Computed values

crystal, symmetry, experiment, functional, result
orthorhombic Ag2GeSiS4, Pmn2_1, -, r2SCAN, most intense Raman peak 68 1/cm; area percentage of the strongest Raman peak 23; Raman scattering efficiency S of the strongest mode 3100 ×10⁻⁹ per cm per sr; Raman efficiency summed over all modes 13000 ×10⁻⁹ per cm per sr; average high-frequency dielectric constant ε∞ 7.30
orthorhombic Ba2Sc2O5, Pbam, -, r2SCAN, most intense Raman peak 559 1/cm; area percentage of the strongest Raman peak 21; Raman scattering efficiency S of the strongest mode 99 ×10⁻⁹ per cm per sr; Raman efficiency summed over all modes 470 ×10⁻⁹ per cm per sr; average high-frequency dielectric constant ε∞ 4.10
hexagonal MnAs, -, -, r2SCAN, most intense Raman peak 156 1/cm
ZnInGaO4, R3m, ZnInGaO4 (phase not stated): electronic permittivity 3.6, r2SCAN, most intense Raman peak 595 1/cm; area percentage of the strongest Raman peak 46; Raman scattering efficiency S of the strongest mode 40 ×10⁻⁹ per cm per sr; Raman efficiency summed over all modes 86 ×10⁻⁹ per cm per sr; average high-frequency dielectric constant ε∞ 4.08
orthorhombic SrZnOSe, Cmc2_1, -, r2SCAN, most intense Raman peak 201 1/cm; area percentage of the strongest Raman peak 17; Raman scattering efficiency S of the strongest mode 32 ×10⁻⁹ per cm per sr; Raman efficiency summed over all modes 190 ×10⁻⁹ per cm per sr; average high-frequency dielectric constant ε∞ 4.60
MgHgS2, Pmc21, -, r2SCAN, most intense Raman peak 84 1/cm; area percentage of the strongest Raman peak 29; Raman scattering efficiency S of the strongest mode 400 ×10⁻⁹ per cm per sr; Raman efficiency summed over all modes 1400 ×10⁻⁹ per cm per sr; average high-frequency dielectric constant ε∞ 5.49
LiInRh4O8, F-43m, -, r2SCAN, most intense Raman peak 626 1/cm; area percentage of the strongest Raman peak 43; Raman scattering efficiency S of the strongest mode 9700 ×10⁻⁹ per cm per sr; Raman efficiency summed over all modes 22000 ×10⁻⁹ per cm per sr; average high-frequency dielectric constant ε∞ 7.26
rhombohedral YOF, R-3m, -, r2SCAN, most intense Raman peak 462 1/cm; area percentage of the strongest Raman peak 44; Raman scattering efficiency S of the strongest mode 92 ×10⁻⁹ per cm per sr; Raman efficiency summed over all modes 210 ×10⁻⁹ per cm per sr; average high-frequency dielectric constant ε∞ 3.24
InAl4Sb5, Imm2, -, r2SCAN+rVV10 and r2SCAN, most intense Raman peak 113 1/cm; area percentage of the strongest Raman peak 14; Raman scattering efficiency S of the strongest mode 650 ×10⁻⁹ per cm per sr; Raman efficiency summed over all modes 4700 ×10⁻⁹ per cm per sr; average high-frequency dielectric constant ε∞ 10.83
BiInTe, Pnma, -, r2SCAN+rVV10 and r2SCAN, most intense Raman peak 91 1/cm; area percentage of the strongest Raman peak 51; Raman scattering efficiency S of the strongest mode 95000 ×10⁻⁹ per cm per sr; Raman efficiency summed over all modes 190000 ×10⁻⁹ per cm per sr; average high-frequency dielectric constant ε∞ 14.46
CoAl3O6, R3, -, r2SCAN+U and r2SCAN, most intense Raman peak 688 1/cm; area percentage of the strongest Raman peak 19; Raman scattering efficiency S of the strongest mode 130 ×10⁻⁹ per cm per sr; Raman efficiency summed over all modes 690 ×10⁻⁹ per cm per sr; average high-frequency dielectric constant ε∞ 4.02
hexagonal NaSiBO4, P6_3, -, r2SCAN, most intense Raman peak 518 1/cm; area percentage of the strongest Raman peak 19; Raman scattering efficiency S of the strongest mode 12 ×10⁻⁹ per cm per sr; Raman efficiency summed over all modes 61 ×10⁻⁹ per cm per sr; average high-frequency dielectric constant ε∞ 2.53
tetragonal ScGeSbO6, P4_2nm, -, r2SCAN, most intense Raman peak 783 1/cm; area percentage of the strongest Raman peak 20; Raman scattering efficiency S of the strongest mode 56 ×10⁻⁹ per cm per sr; Raman efficiency summed over all modes 280 ×10⁻⁹ per cm per sr; average high-frequency dielectric constant ε∞ 4.20
In3AsP2, Cc, -, r2SCAN+rVV10 and r2SCAN, most intense Raman peak 299 1/cm; area percentage of the strongest Raman peak 13; Raman scattering efficiency S of the strongest mode 510 ×10⁻⁹ per cm per sr; Raman efficiency summed over all modes 3800 ×10⁻⁹ per cm per sr; average high-frequency dielectric constant ε∞ 10.49
BaAu2F8, I-4, -, r2SCAN, most intense Raman peak 582 1/cm; area percentage of the strongest Raman peak 16; Raman scattering efficiency S of the strongest mode 100 ×10⁻⁹ per cm per sr; Raman efficiency summed over all modes 650 ×10⁻⁹ per cm per sr; average high-frequency dielectric constant ε∞ 2.59
triclinic ZnAl2SeS3, P1, -, r2SCAN, most intense Raman peak 221 1/cm; area percentage of the strongest Raman peak 30; Raman scattering efficiency S of the strongest mode 290 ×10⁻⁹ per cm per sr; Raman efficiency summed over all modes 960 ×10⁻⁹ per cm per sr; average high-frequency dielectric constant ε∞ 4.96
orthorhombic InGaF4, Cmcm, -, r2SCAN, most intense Raman peak 51 1/cm; area percentage of the strongest Raman peak 64; Raman scattering efficiency S of the strongest mode 230 ×10⁻⁹ per cm per sr; Raman efficiency summed over all modes 350 ×10⁻⁹ per cm per sr; average high-frequency dielectric constant ε∞ 3.03
monoclinic Zn3Mo2O9, P2_1/m, -, r2SCAN, most intense Raman peak 966 1/cm; area percentage of the strongest Raman peak 25; Raman scattering efficiency S of the strongest mode 270 ×10⁻⁹ per cm per sr; Raman efficiency summed over all modes 1100 ×10⁻⁹ per cm per sr; average high-frequency dielectric constant ε∞ 3.49
orthorhombic SrAu2GeSe4, I222, -, r2SCAN+rVV10 and r2SCAN, most intense Raman peak 188 1/cm; area percentage of the strongest Raman peak 57; Raman scattering efficiency S of the strongest mode 11000 ×10⁻⁹ per cm per sr; Raman efficiency summed over all modes 19000 ×10⁻⁹ per cm per sr; average high-frequency dielectric constant ε∞ 7.50
tetragonal La5GaSe8, I-4, -, r2SCAN+rVV10 and r2SCAN, most intense Raman peak 121 1/cm; area percentage of the strongest Raman peak 15; Raman scattering efficiency S of the strongest mode 660 ×10⁻⁹ per cm per sr; Raman efficiency summed over all modes 4400 ×10⁻⁹ per cm per sr; average high-frequency dielectric constant ε∞ 9.03
monoclinic Nb2P4O15, P2_1, -, r2SCAN, most intense Raman peak 999 1/cm; area percentage of the strongest Raman peak 18; Raman scattering efficiency S of the strongest mode 99 ×10⁻⁹ per cm per sr; Raman efficiency summed over all modes 540 ×10⁻⁹ per cm per sr; average high-frequency dielectric constant ε∞ 2.84
Ca9O2F14, P-3, -, r2SCAN, most intense Raman peak 488 1/cm; area percentage of the strongest Raman peak 14; Raman scattering efficiency S of the strongest mode 5.6 ×10⁻⁹ per cm per sr; Raman efficiency summed over all modes 40 ×10⁻⁹ per cm per sr; average high-frequency dielectric constant ε∞ 2.28
NbFeSb, F-43m, -, r2SCAN, most intense Raman peak 209 1/cm; area percentage of the strongest Raman peak 73; Raman scattering efficiency S of the strongest mode 9600 ×10⁻⁹ per cm per sr; Raman efficiency summed over all modes 13000 ×10⁻⁹ per cm per sr; average high-frequency dielectric constant ε∞ 22.03
monoclinic W2SeS3, Pm, -, r2SCAN+rVV10 and r2SCAN, most intense Raman peak 264 1/cm; area percentage of the strongest Raman peak 25; Raman scattering efficiency S of the strongest mode 980 ×10⁻⁹ per cm per sr; Raman efficiency summed over all modes 3900 ×10⁻⁹ per cm per sr; average high-frequency dielectric constant ε∞ 10.97